Simulation summary

The Hf self-interstitial in monoclinic HfO₂ (charge -1, spin 1/2, about C1 symmetry, nucleus: Hf with 7 O at 2.12 to 2.28 Å and 1 Hf at 2.65 Å, 2.65 Å from the atom with the most spin) was studied in HSE06 (remark: hardly checked against measurements for such a metal; the orbital term is left out, and may be large; the isotropic part lacks core polarization), where its A_iso(¹⁷⁷Hf) equals 69.8 MHz and its b(¹⁷⁷Hf) in A∥ = a + 2b equals 11.2 MHz. A Hf vacancy in hafnium zirconium oxide (HfZrO₄) (#7) (polar orthorhombic phase, Hf and Zr in alternate (001) planes, charge -3, spin 1/2, about C1 symmetry, nucleus: Hf with 7 O at 2.04 to 2.26 Å, 3.21 Å from the atom with the most spin) was studied in PBEsol on HSE06 geometries (remark: this charge is never the stable one; the isotropic part lacks core polarization), where its A_iso(¹⁷⁷Hf) equals -3.37 MHz and its b(¹⁷⁷Hf) in A∥ = a + 2b equals -0.14 MHz.